- O absorbed interstitially just under the (111) surface of Rh, least strongly bound atom of the O adlayer (10.6 nm⁻², 6 per cell), lowest-energy site at a depth of 2.15 to 4.3 Å, other adatoms remaining on the surface: rev-vdW-DF2 height of O above the clean surface's top atoms -3.57 Å, distance from O to the nearest Rh 1.92 Å, distance from O to the nearest other O of the layer 5.31 Å, Bader charge of O -0.81 e
- transition state for diffusion of O into the Al-terminated θ-CuAl2(001) surface, between the most stable absorbed states of O at depths ≤ 2.15 Å and 2.15–5 Å, at 1.4 atoms/nm²: rev-vdW-DF2 height of O above the clean surface's top atoms -2.43 Å, distance from O to the nearest Al 1.77 Å, Bader charge of O -1.73 e